DFT results

[r²SCAN+rVV10] single tungsten adatom at the B-type step edge, with its triangular microfacet, on copper (111) (remark: this method missed its lab check on metal adatoms; functionals disagree on its spin; one such structure, met by chance): E_ads relative to the isolated atom, incorporated or surface-restructured configuration = -5.000 eV